Relaxed structures from a DFT study of these cases, among others:
- the reaction 1/2 Br2(g) → Br(surface) on initially bare Mo(211), after adsorbing 1.0 Br per nm²
- the reaction Br(g) → Br(surface) on initially bare Mo(211), after adsorbing 1.0 Br per nm²
- the reaction HBr(g) → Br(surface) + 1/2 H2(g) on initially bare Mo(211), after adsorbing 1.0 Br per nm²
- the removal of one surface atom as Mo(g) on initially bare Mo(211), after adsorbing 1.0 Br per nm²
- the removal of one surface atom as Mo(g) on bare Mo(211)
- the reaction 1/2 Br2(g) → Br(surface) on initially bare Mo(211), after adsorbing 2.1 Br per nm²
- the reaction Br(g) → Br(surface) on initially bare Mo(211), after adsorbing 2.1 Br per nm²
- the reaction HBr(g) → Br(surface) + 1/2 H2(g) on initially bare Mo(211), after adsorbing 2.1 Br per nm²

They can include metastable forms and reference structures, such as a clean host or a free molecule. Learned potentials proposed many of the starting structures, and made any amorphous part.

The starting surface (Mo64), relaxed in r2SCAN+rVV10 with the first 24 atoms held:
64
Lattice="10.8912 0 0 0 8.8926 0 0 0 28" pbc="T T F"
Mo 1.815 2.223 2
Mo 4.538 2.223 2
Mo 7.261 2.223 2
Mo 9.984 2.223 2
Mo 1.815 6.67 2
Mo 4.538 6.67 2
Mo 7.261 6.67 2
Mo 9.984 6.67 2
Mo 0.908 0 3.284
Mo 3.63 0 3.284
Mo 6.353 0 3.284
Mo 9.076 0 3.284
Mo 0.908 4.446 3.284
Mo 3.63 4.446 3.284
Mo 6.353 4.446 3.284
Mo 9.076 4.446 3.284
Mo 0 2.223 4.567
Mo 2.723 2.223 4.567
Mo 5.446 2.223 4.567
Mo 8.168 2.223 4.567
Mo 0 6.67 4.567
Mo 2.723 6.67 4.567
Mo 5.446 6.67 4.567
Mo 8.168 6.67 4.567
Mo 1.838 0 5.806
Mo 4.561 0 5.806
Mo 7.284 0 5.806
Mo 10.007 0 5.806
Mo 1.838 4.446 5.806
Mo 4.561 4.446 5.806
Mo 7.284 4.446 5.806
Mo 10.007 4.446 5.806
Mo 0.937 2.223 7.15
Mo 3.66 2.223 7.15
Mo 6.383 2.223 7.149
Mo 9.106 2.223 7.15
Mo 0.937 6.669 7.149
Mo 3.66 6.669 7.15
Mo 6.383 6.67 7.149
Mo 9.105 6.67 7.15
Mo 0.066 0 8.412
Mo 2.789 0 8.412
Mo 5.511 0 8.412
Mo 8.234 0 8.412
Mo 0.066 4.446 8.412
Mo 2.788 4.446 8.413
Mo 5.511 4.446 8.412
Mo 8.234 4.446 8.412
Mo 1.805 2.223 9.706
Mo 4.528 2.223 9.707
Mo 7.251 2.223 9.706
Mo 9.973 2.223 9.706
Mo 1.805 6.67 9.707
Mo 4.528 6.669 9.707
Mo 7.25 6.67 9.707
Mo 9.973 6.669 9.707
Mo 0.881 0 10.78
Mo 3.605 0 10.781
Mo 6.327 0 10.78
Mo 9.05 0 10.781
Mo 0.882 4.446 10.78
Mo 3.605 4.446 10.781
Mo 6.328 4.446 10.78
Mo 9.05 4.446 10.781

The surface at one coverage (BrMo64, net moment 0.1 μB), relaxed in r2SCAN+rVV10 with the first 24 atoms held:
65
Lattice="10.8912 0 0 0 8.8926 0 0 0 28" pbc="T T F"
Mo 1.815 2.223 2
Mo 4.538 2.223 2
Mo 7.261 2.223 2
Mo 9.984 2.223 2
Mo 1.815 6.67 2
Mo 4.538 6.67 2
Mo 7.261 6.67 2
Mo 9.984 6.67 2
Mo 0.908 0 3.284
Mo 3.63 0 3.284
Mo 6.353 0 3.284
Mo 9.076 0 3.284
Mo 0.908 4.446 3.284
Mo 3.63 4.446 3.284
Mo 6.353 4.446 3.284
Mo 9.076 4.446 3.284
Mo 0 2.223 4.567
Mo 2.723 2.223 4.567
Mo 5.446 2.223 4.567
Mo 8.168 2.223 4.567
Mo 0 6.67 4.567
Mo 2.723 6.67 4.567
Mo 5.446 6.67 4.567
Mo 8.168 6.67 4.567
Mo 1.846 0 5.818
Mo 4.567 0 5.804
Mo 7.285 0 5.808
Mo 10.007 0 5.807
Mo 1.839 4.446 5.808
Mo 4.563 4.446 5.808
Mo 7.284 4.446 5.806
Mo 10.002 4.446 5.804
Mo 0.931 2.229 7.149
Mo 0.931 6.664 7.148
Mo 3.658 2.221 7.156
Mo 6.381 2.218 7.156
Mo 9.104 2.222 7.152
Mo 3.658 6.672 7.156
Mo 6.382 6.674 7.155
Mo 9.104 6.671 7.152
Mo 0.068 0 8.408
Mo 2.753 0 8.367
Mo 5.497 0.001 8.428
Mo 8.23 0 8.415
Mo 0.067 4.446 8.414
Mo 2.79 4.446 8.409
Mo 5.517 4.446 8.408
Mo 8.235 4.446 8.409
Mo 1.816 2.212 9.702
Mo 4.516 2.204 9.696
Mo 7.248 2.215 9.714
Mo 9.969 2.215 9.711
Mo 1.815 6.681 9.701
Mo 4.515 6.688 9.693
Mo 7.249 6.678 9.712
Mo 9.969 6.678 9.711
Mo 0.927 0 10.785
Mo 9.046 0 10.793
Mo 0.882 4.446 10.773
Mo 3.61 4.447 10.763
Mo 6.317 4.447 10.778
Mo 9.046 4.446 10.778
Mo 6.386 8.892 10.841
Mo 3.578 -0.001 10.869
Br 4.983 8.867 13.046

The surface at one coverage (Br2Mo64), relaxed in r2SCAN+rVV10 with the first 24 atoms held:
66
Lattice="10.8912 0 0 0 8.8926 0 0 0 28" pbc="T T F"
Mo 1.815 2.223 2
Mo 4.538 2.223 2
Mo 7.261 2.223 2
Mo 9.984 2.223 2
Mo 1.815 6.67 2
Mo 4.538 6.67 2
Mo 7.261 6.67 2
Mo 9.984 6.67 2
Mo 0.908 0 3.284
Mo 3.63 0 3.284
Mo 6.353 0 3.284
Mo 9.076 0 3.284
Mo 0.908 4.446 3.284
Mo 3.63 4.446 3.284
Mo 6.353 4.446 3.284
Mo 9.076 4.446 3.284
Mo 0 2.223 4.567
Mo 2.723 2.223 4.567
Mo 5.446 2.223 4.567
Mo 8.168 2.223 4.567
Mo 0 6.67 4.567
Mo 2.723 6.67 4.567
Mo 5.446 6.67 4.567
Mo 8.168 6.67 4.567
Mo 1.836 0 5.808
Mo 4.561 0 5.809
Mo 7.282 0 5.808
Mo 10.007 0 5.809
Mo 1.845 4.446 5.806
Mo 4.569 4.446 5.82
Mo 7.29 4.446 5.806
Mo 10.015 4.446 5.82
Mo 0.934 2.227 7.16
Mo 3.654 2.224 7.157
Mo 6.38 2.227 7.16
Mo 9.099 2.224 7.157
Mo 0.934 6.665 7.16
Mo 3.654 6.669 7.158
Mo 6.38 6.665 7.16
Mo 9.1 6.669 7.158
Mo 0.069 0 8.408
Mo 2.795 -0.001 8.41
Mo 5.515 0 8.407
Mo 8.241 -0.001 8.41
Mo 0.029 4.446 8.37
Mo 2.775 4.447 8.425
Mo 5.475 4.446 8.37
Mo 8.22 4.447 8.425
Mo 1.79 2.247 9.699
Mo 4.536 2.247 9.707
Mo 7.236 2.247 9.699
Mo 9.982 2.247 9.707
Mo 1.791 6.646 9.701
Mo 4.536 6.646 9.709
Mo 7.236 6.646 9.702
Mo 9.982 6.646 9.709
Mo 0.884 0 10.76
Mo 3.599 0.001 10.771
Mo 6.33 0.001 10.76
Mo 9.045 0.002 10.771
Mo 0.853 4.446 10.888
Mo 3.708 4.446 10.853
Mo 6.299 4.446 10.888
Mo 9.154 4.445 10.853
Br 2.286 4.418 13.043
Br 7.732 4.409 13.043

The surface at one coverage (Br2Mo64, net moment 0.4 μB), relaxed in r2SCAN+rVV10 with the first 24 atoms held:
66
Lattice="10.8912 0 0 0 8.8926 0 0 0 28" pbc="T T F"
Mo 1.815 2.223 2
Mo 4.538 2.223 2
Mo 7.261 2.223 2
Mo 9.984 2.223 2
Mo 1.815 6.67 2
Mo 4.538 6.67 2
Mo 7.261 6.67 2
Mo 9.984 6.67 2
Mo 0.908 0 3.284
Mo 3.63 0 3.284
Mo 6.353 0 3.284
Mo 9.076 0 3.284
Mo 0.908 4.446 3.284
Mo 3.63 4.446 3.284
Mo 6.353 4.446 3.284
Mo 9.076 4.446 3.284
Mo 0 2.223 4.567
Mo 2.723 2.223 4.567
Mo 5.446 2.223 4.567
Mo 8.168 2.223 4.567
Mo 0 6.67 4.567
Mo 2.723 6.67 4.567
Mo 5.446 6.67 4.567
Mo 8.168 6.67 4.567
Mo 1.834 0 5.806
Mo 4.571 0 5.82
Mo 7.292 0 5.806
Mo 10.009 0 5.808
Mo 1.834 4.446 5.806
Mo 4.571 4.446 5.82
Mo 7.292 4.446 5.806
Mo 10.009 4.446 5.809
Mo 3.647 2.223 7.148
Mo 3.647 6.67 7.148
Mo 0.935 2.223 7.154
Mo 6.378 2.223 7.16
Mo 9.103 2.223 7.16
Mo 0.935 6.67 7.154
Mo 6.378 6.67 7.16
Mo 9.103 6.67 7.16
Mo 0.062 0 8.412
Mo 2.792 0 8.408
Mo 5.475 0 8.367
Mo 8.226 0 8.423
Mo 0.062 4.446 8.412
Mo 2.792 4.446 8.408
Mo 5.475 4.446 8.367
Mo 8.226 4.446 8.423
Mo 1.795 2.223 9.714
Mo 4.546 2.223 9.694
Mo 7.227 2.223 9.682
Mo 9.972 2.223 9.716
Mo 1.795 6.67 9.714
Mo 4.546 6.669 9.694
Mo 7.227 6.669 9.682
Mo 9.972 6.669 9.716
Mo 0.874 0 10.788
Mo 3.649 0 10.781
Mo 6.293 0 10.847
Mo 9.097 0 10.834
Mo 0.874 4.446 10.788
Mo 3.649 4.446 10.781
Mo 6.294 4.446 10.846
Mo 9.097 4.446 10.834
Br 7.69 0.001 13.026
Br 7.69 4.447 13.026

The surface at one coverage (Br2Mo64, net moment 0.3 μB), relaxed in r2SCAN+rVV10 with the first 24 atoms held:
66
Lattice="10.8912 0 0 0 8.8926 0 0 0 28" pbc="T T F"
Mo 1.815 2.223 2
Mo 4.538 2.223 2
Mo 7.261 2.223 2
Mo 9.984 2.223 2
Mo 1.815 6.67 2
Mo 4.538 6.67 2
Mo 7.261 6.67 2
Mo 9.984 6.67 2
Mo 0.908 0 3.284
Mo 3.63 0 3.284
Mo 6.353 0 3.284
Mo 9.076 0 3.284
Mo 0.908 4.446 3.284
Mo 3.63 4.446 3.284
Mo 6.353 4.446 3.284
Mo 9.076 4.446 3.284
Mo 0 2.223 4.567
Mo 2.723 2.223 4.567
Mo 5.446 2.223 4.567
Mo 8.168 2.223 4.567
Mo 0 6.67 4.567
Mo 2.723 6.67 4.567
Mo 5.446 6.67 4.567
Mo 8.168 6.67 4.567
Mo 1.842 0 5.816
Mo 4.567 0 5.807
Mo 7.287 0 5.811
Mo 10.006 0 5.806
Mo 1.839 4.446 5.809
Mo 4.57 4.446 5.82
Mo 7.29 4.446 5.804
Mo 10.004 4.446 5.806
Mo 0.928 2.23 7.151
Mo 3.65 2.215 7.154
Mo 6.378 2.221 7.162
Mo 9.102 2.227 7.157
Mo 0.928 6.662 7.151
Mo 3.65 6.678 7.155
Mo 6.378 6.672 7.163
Mo 9.102 6.666 7.158
Mo 0.067 0 8.404
Mo 2.753 0 8.371
Mo 5.497 0 8.425
Mo 8.235 0 8.41
Mo 0.06 4.446 8.414
Mo 2.789 4.446 8.406
Mo 5.479 4.447 8.363
Mo 8.22 4.447 8.424
Mo 1.809 2.221 9.705
Mo 4.523 2.219 9.689
Mo 7.235 2.235 9.698
Mo 9.965 2.223 9.716
Mo 1.809 6.671 9.705
Mo 4.523 6.674 9.692
Mo 7.235 6.657 9.702
Mo 9.965 6.67 9.718
Mo 0.919 -0.001 10.782
Mo 6.388 0.001 10.818
Mo 9.033 0.001 10.791
Mo 0.872 4.446 10.789
Mo 3.649 4.446 10.77
Mo 9.107 4.446 10.839
Mo 3.569 0 10.859
Mo 6.287 4.445 10.866
Br 5.002 0.039 13.026
Br 7.687 4.414 13.037

The surface at one coverage (Br4Mo64), relaxed in r2SCAN+rVV10 with the first 24 atoms held:
68
Lattice="10.8912 0 0 0 8.8926 0 0 0 28" pbc="T T F"
Mo 1.815 2.223 2
Mo 4.538 2.223 2
Mo 7.261 2.223 2
Mo 9.984 2.223 2
Mo 1.815 6.67 2
Mo 4.538 6.67 2
Mo 7.261 6.67 2
Mo 9.984 6.67 2
Mo 0.908 0 3.284
Mo 3.63 0 3.284
Mo 6.353 0 3.284
Mo 9.076 0 3.284
Mo 0.908 4.446 3.284
Mo 3.63 4.446 3.284
Mo 6.353 4.446 3.284
Mo 9.076 4.446 3.284
Mo 0 2.223 4.567
Mo 2.723 2.223 4.567
Mo 5.446 2.223 4.567
Mo 8.168 2.223 4.567
Mo 0 6.67 4.567
Mo 2.723 6.67 4.567
Mo 5.446 6.67 4.567
Mo 8.168 6.67 4.567
Mo 1.849 0 5.825
Mo 4.566 0 5.805
Mo 7.294 0 5.825
Mo 10.011 0 5.805
Mo 1.849 4.446 5.825
Mo 4.566 4.446 5.805
Mo 7.294 4.446 5.825
Mo 10.011 4.446 5.805
Mo 0.921 2.223 7.163
Mo 3.651 2.223 7.165
Mo 6.366 2.223 7.163
Mo 9.096 2.223 7.165
Mo 0.921 6.67 7.163
Mo 3.651 6.67 7.165
Mo 6.366 6.67 7.163
Mo 9.096 6.67 7.165
Mo 0.056 0 8.422
Mo 2.752 0 8.364
Mo 5.502 0 8.422
Mo 8.198 0 8.364
Mo 0.056 4.446 8.422
Mo 2.752 4.446 8.364
Mo 5.502 4.446 8.422
Mo 8.198 4.446 8.364
Mo 1.822 2.223 9.706
Mo 4.493 2.223 9.69
Mo 7.268 2.223 9.706
Mo 9.939 2.223 9.69
Mo 1.822 6.67 9.706
Mo 4.493 6.669 9.69
Mo 7.268 6.67 9.706
Mo 9.939 6.669 9.69
Mo 0.982 0 10.84
Mo 6.428 0 10.84
Mo 0.982 4.446 10.84
Mo 6.428 4.446 10.84
Mo 3.567 0 10.866
Mo 9.013 0 10.866
Mo 3.567 4.447 10.866
Mo 9.013 4.446 10.866
Br 4.996 -0.001 13.019
Br 10.441 0.001 13.019
Br 4.996 4.448 13.019
Br 10.441 4.447 13.019

The surface at one coverage (Br6Mo64), relaxed in r2SCAN+rVV10 with the first 24 atoms held:
70
Lattice="10.8912 0 0 0 8.8926 0 0 0 28" pbc="T T F"
Mo 1.815 2.223 2
Mo 4.538 2.223 2
Mo 7.261 2.223 2
Mo 9.984 2.223 2
Mo 1.815 6.67 2
Mo 4.538 6.67 2
Mo 7.261 6.67 2
Mo 9.984 6.67 2
Mo 0.908 0 3.284
Mo 3.63 0 3.284
Mo 6.353 0 3.284
Mo 9.076 0 3.284
Mo 0.908 4.446 3.284
Mo 3.63 4.446 3.284
Mo 6.353 4.446 3.284
Mo 9.076 4.446 3.284
Mo 0 2.223 4.567
Mo 2.723 2.223 4.567
Mo 5.446 2.223 4.567
Mo 8.168 2.223 4.567
Mo 0 6.67 4.567
Mo 2.723 6.67 4.567
Mo 5.446 6.67 4.567
Mo 8.168 6.67 4.567
Mo 1.848 -0.001 5.824
Mo 4.567 0.003 5.805
Mo 7.294 -0.001 5.824
Mo 10.012 0.003 5.805
Mo 1.848 4.45 5.827
Mo 4.563 4.445 5.803
Mo 7.294 4.45 5.827
Mo 10.009 4.445 5.803
Mo 0.933 2.227 7.156
Mo 3.656 2.224 7.163
Mo 6.378 2.227 7.156
Mo 9.102 2.224 7.163
Mo 0.924 6.674 7.151
Mo 3.655 6.675 7.168
Mo 6.37 6.674 7.151
Mo 9.1 6.675 7.168
Mo 0.075 0.002 8.416
Mo 5.52 0.002 8.416
Mo 0.057 4.445 8.403
Mo 2.76 4.45 8.383
Mo 5.502 4.445 8.403
Mo 8.205 4.45 8.383
Mo 2.762 8.89 8.363
Mo 8.208 8.89 8.363
Mo 1.819 2.237 9.713
Mo 4.534 2.187 9.68
Mo 7.265 2.237 9.713
Mo 9.98 2.187 9.68
Mo 1.832 6.678 9.728
Mo 4.544 6.679 9.671
Mo 7.278 6.678 9.728
Mo 9.989 6.679 9.671
Mo 3.592 0.016 10.849
Mo 9.038 0.015 10.849
Mo 0.997 0.026 10.852
Mo 6.443 0.026 10.852
Mo 0.837 4.386 10.859
Mo 6.283 4.386 10.859
Mo 3.651 4.457 10.853
Mo 9.096 4.457 10.853
Br 2.167 6.096 12.419
Br 7.612 6.096 12.42
Br 4.938 3.83 13.029
Br 10.384 3.829 13.028
Br 5.005 8.89 13.024
Br 10.451 8.889 13.024

The surface at one coverage (Br8Mo64), relaxed in r2SCAN+rVV10 with the first 24 atoms held:
72
Lattice="10.8912 0 0 0 8.8926 0 0 0 28" pbc="T T F"
Mo 1.815 2.223 2
Mo 4.538 2.223 2
Mo 7.261 2.223 2
Mo 9.984 2.223 2
Mo 1.815 6.67 2
Mo 4.538 6.67 2
Mo 7.261 6.67 2
Mo 9.984 6.67 2
Mo 0.908 0 3.284
Mo 3.63 0 3.284
Mo 6.353 0 3.284
Mo 9.076 0 3.284
Mo 0.908 4.446 3.284
Mo 3.63 4.446 3.284
Mo 6.353 4.446 3.284
Mo 9.076 4.446 3.284
Mo 0 2.223 4.567
Mo 2.723 2.223 4.567
Mo 5.446 2.223 4.567
Mo 8.168 2.223 4.567
Mo 0 6.67 4.567
Mo 2.723 6.67 4.567
Mo 5.446 6.67 4.567
Mo 8.168 6.67 4.567
Mo 1.846 0.003 5.824
Mo 4.563 0 5.804
Mo 7.292 0.003 5.824
Mo 10.008 0 5.804
Mo 1.846 4.449 5.824
Mo 4.563 4.446 5.804
Mo 7.292 4.449 5.824
Mo 10.008 4.446 5.805
Mo 0.93 2.231 7.144
Mo 6.375 2.231 7.144
Mo 0.93 6.678 7.144
Mo 6.375 6.678 7.144
Mo 3.656 2.23 7.167
Mo 9.102 2.23 7.167
Mo 3.656 6.676 7.167
Mo 9.102 6.676 7.167
Mo 0.072 0.004 8.396
Mo 2.761 0.003 8.382
Mo 5.518 0.004 8.396
Mo 8.207 0.003 8.382
Mo 2.761 4.449 8.382
Mo 8.207 4.449 8.382
Mo 0.072 4.451 8.396
Mo 5.518 4.451 8.396
Mo 4.572 2.202 9.659
Mo 10.018 2.202 9.659
Mo 1.831 2.251 9.745
Mo 7.277 2.251 9.745
Mo 4.572 6.649 9.659
Mo 10.018 6.649 9.659
Mo 1.831 6.698 9.745
Mo 7.277 6.698 9.745
Mo 3.68 0.04 10.838
Mo 9.126 0.04 10.838
Mo 3.68 4.486 10.838
Mo 9.126 4.486 10.838
Mo 0.837 4.415 10.872
Mo 6.282 4.415 10.872
Mo 0.837 8.861 10.872
Mo 6.282 8.861 10.872
Br 2.196 1.606 12.408
Br 7.641 1.605 12.408
Br 2.196 6.052 12.408
Br 7.641 6.052 12.408
Br 4.945 3.892 13.06
Br 10.391 3.894 13.06
Br 4.945 8.341 13.06
Br 10.391 8.338 13.06

The surface at one coverage (Br12Mo64, net moment 1.9 μB), relaxed in r2SCAN+rVV10 with the first 24 atoms held:
76
Lattice="10.8912 0 0 0 8.8926 0 0 0 28" pbc="T T F"
Mo 1.815 2.223 2
Mo 4.538 2.223 2
Mo 7.261 2.223 2
Mo 9.984 2.223 2
Mo 1.815 6.67 2
Mo 4.538 6.67 2
Mo 7.261 6.67 2
Mo 9.984 6.67 2
Mo 0.908 0 3.284
Mo 3.63 0 3.284
Mo 6.353 0 3.284
Mo 9.076 0 3.284
Mo 0.908 4.446 3.284
Mo 3.63 4.446 3.284
Mo 6.353 4.446 3.284
Mo 9.076 4.446 3.284
Mo 0 2.223 4.567
Mo 2.723 2.223 4.567
Mo 5.446 2.223 4.567
Mo 8.168 2.223 4.567
Mo 0 6.67 4.567
Mo 2.723 6.67 4.567
Mo 5.446 6.67 4.567
Mo 8.168 6.67 4.567
Mo 7.287 0.003 5.828
Mo 10.006 -0.001 5.81
Mo 1.842 4.446 5.832
Mo 4.577 4.447 5.81
Mo 7.295 4.443 5.831
Mo 10.009 4.447 5.799
Mo 1.833 8.89 5.811
Mo 4.57 8.892 5.822
Mo 0.912 2.215 7.126
Mo 3.659 6.669 7.144
Mo 3.651 2.218 7.151
Mo 6.369 2.241 7.171
Mo 9.087 2.218 7.184
Mo 0.923 6.662 7.15
Mo 6.374 6.664 7.153
Mo 9.109 6.671 7.152
Mo 5.471 0.017 8.379
Mo 8.199 0.008 8.404
Mo 0.028 4.429 8.4
Mo 2.801 4.447 8.384
Mo 5.452 4.447 8.391
Mo 8.233 4.45 8.388
Mo 0.052 8.887 8.41
Mo 2.779 8.882 8.356
Mo 1.793 2.191 9.631
Mo 1.858 6.633 9.642
Mo 7.303 6.689 9.646
Mo 4.533 2.23 9.722
Mo 9.991 2.207 9.708
Mo 7.299 2.256 9.738
Mo 4.596 6.715 9.715
Mo 9.963 6.669 9.701
Mo 6.376 0.036 10.834
Mo 0.928 4.435 10.757
Mo 6.435 4.548 10.796
Mo 0.937 8.827 10.83
Mo 3.641 8.887 10.83
Mo 9.065 8.848 10.942
Mo 9.12 4.493 10.968
Br 2.854 2.968 11.836
Br 4.555 5.755 12.139
Br 6.11 2.31 12.247
Br 1.399 6.565 12.371
Br 10.617 0.498 12.987
Br 10.606 3.781 12.952
Br 7.72 5.071 13.024
Br 7.53 8.313 13.023
Br 3.695 0.086 13.411
Mo 3.284 6.546 14.428
Br 2.834 4.195 15.008
Br 5.358 6.728 15.671
Br 1.614 7.475 15.917

The surface at one coverage (Br16Mo64, net moment 1.6 μB), relaxed in r2SCAN+rVV10 with the first 24 atoms held:
80
Lattice="10.8912 0 0 0 8.8926 0 0 0 28" pbc="T T F"
Mo 1.815 2.223 2
Mo 4.538 2.223 2
Mo 7.261 2.223 2
Mo 9.984 2.223 2
Mo 1.815 6.67 2
Mo 4.538 6.67 2
Mo 7.261 6.67 2
Mo 9.984 6.67 2
Mo 0.908 0 3.284
Mo 3.63 0 3.284
Mo 6.353 0 3.284
Mo 9.076 0 3.284
Mo 0.908 4.446 3.284
Mo 3.63 4.446 3.284
Mo 6.353 4.446 3.284
Mo 9.076 4.446 3.284
Mo 0 2.223 4.567
Mo 2.723 2.223 4.567
Mo 5.446 2.223 4.567
Mo 8.168 2.223 4.567
Mo 0 6.67 4.567
Mo 2.723 6.67 4.567
Mo 5.446 6.67 4.567
Mo 8.168 6.67 4.567
Mo 7.282 0.001 5.833
Mo 1.83 4.442 5.823
Mo 7.283 4.444 5.819
Mo 4.55 4.452 5.8
Mo 1.821 8.888 5.819
Mo 9.993 8.885 5.843
Mo 4.558 0.012 5.852
Mo 10.015 4.443 5.866
Mo 3.66 2.239 7.119
Mo 6.376 2.242 7.136
Mo 3.644 6.665 7.109
Mo 6.382 6.688 7.108
Mo 9.092 6.686 7.132
Mo 0.934 2.196 7.151
Mo 9.1 2.189 7.161
Mo 0.952 6.661 7.184
Mo 5.508 4.484 8.333
Mo 5.473 0.048 8.398
Mo 0.005 4.407 8.425
Mo 2.785 4.433 8.389
Mo 8.219 4.459 8.396
Mo 0.063 8.842 8.434
Mo 2.765 8.874 8.396
Mo 8.226 0.007 8.481
Mo 1.862 2.13 9.572
Mo 7.161 2.452 9.59
Mo 7.319 6.642 9.625
Mo 4.533 6.656 9.579
Mo 10.039 2.176 9.694
Mo 4.542 2.263 9.717
Mo 1.808 6.568 9.689
Mo 10.016 6.615 9.707
Mo 3.534 8.828 10.818
Mo 8.945 4.468 10.937
Mo 1.004 8.87 10.864
Mo 6.509 4.559 10.973
Br 8.225 0.77 11.055
Br 3.413 4.714 11.052
Br 0.411 5.534 11.753
Br 5.738 7.421 11.785
Br 0.915 2.349 11.986
Mo 8.264 7.07 12.158
Br 4.707 1.707 12.395
Br 10.328 8.367 12.991
Br 8.867 3.081 13.218
Br 2.746 7.805 13.194
Br 5.759 4.591 13.544
Mo 8.139 5.446 13.767
Mo 2.749 1.315 14.133
Br 7.358 7.758 14.606
Br 2.775 3.674 15.224
Br 10.095 5.595 15.25
Br 0.992 0.859 15.977
Mo 3.599 1.258 16.094
Br 5.915 2.003 16.145
Br 3.984 7.852 16.757

The surface at one coverage (Br16Mo64, net moment 1.5 μB), relaxed in r2SCAN+rVV10 with the first 24 atoms held:
80
Lattice="10.8912 0 0 0 8.8926 0 0 0 28" pbc="T T F"
Mo 1.815 2.223 2
Mo 4.538 2.223 2
Mo 7.261 2.223 2
Mo 9.984 2.223 2
Mo 1.815 6.67 2
Mo 4.538 6.67 2
Mo 7.261 6.67 2
Mo 9.984 6.67 2
Mo 0.908 0 3.284
Mo 3.63 0 3.284
Mo 6.353 0 3.284
Mo 9.076 0 3.284
Mo 0.908 4.446 3.284
Mo 3.63 4.446 3.284
Mo 6.353 4.446 3.284
Mo 9.076 4.446 3.284
Mo 0 2.223 4.567
Mo 2.723 2.223 4.567
Mo 5.446 2.223 4.567
Mo 8.168 2.223 4.567
Mo 0 6.67 4.567
Mo 2.723 6.67 4.567
Mo 5.446 6.67 4.567
Mo 8.168 6.67 4.567
Mo 7.282 0.001 5.833
Mo 1.83 4.442 5.823
Mo 7.284 4.445 5.818
Mo 4.55 4.452 5.801
Mo 1.821 8.887 5.819
Mo 9.993 8.884 5.844
Mo 4.558 0.012 5.852
Mo 10.014 4.443 5.865
Mo 3.66 2.239 7.119
Mo 6.377 2.243 7.135
Mo 3.643 6.664 7.11
Mo 6.381 6.688 7.108
Mo 9.091 6.686 7.133
Mo 0.933 2.196 7.151
Mo 9.099 2.189 7.16
Mo 0.951 6.66 7.185
Mo 5.508 4.483 8.333
Mo 5.473 0.049 8.399
Mo 0.005 4.407 8.425
Mo 2.786 4.432 8.39
Mo 8.219 4.458 8.394
Mo 0.062 8.842 8.435
Mo 2.764 8.874 8.395
Mo 8.226 0.008 8.481
Mo 1.863 2.13 9.571
Mo 7.163 2.451 9.589
Mo 7.318 6.642 9.626
Mo 4.533 6.657 9.578
Mo 10.039 2.177 9.694
Mo 4.543 2.261 9.714
Mo 1.806 6.567 9.693
Mo 10.015 6.615 9.708
Mo 3.532 8.828 10.818
Mo 8.942 4.467 10.936
Mo 1.003 8.87 10.863
Mo 6.509 4.559 10.971
Br 8.223 0.77 11.057
Br 3.41 4.723 11.054
Br 0.407 5.532 11.754
Br 5.735 7.421 11.787
Br 0.919 2.348 11.986
Mo 8.261 7.073 12.159
Br 4.706 1.709 12.393
Br 10.329 8.364 12.99
Br 8.871 3.083 13.219
Br 2.745 7.805 13.194
Br 5.76 4.59 13.545
Mo 8.138 5.447 13.766
Mo 2.75 1.314 14.133
Br 7.356 7.76 14.605
Br 2.774 3.673 15.224
Br 10.089 5.597 15.255
Br 0.992 0.857 15.976
Mo 3.599 1.258 16.095
Br 5.914 2.003 16.147
Br 3.984 7.851 16.758
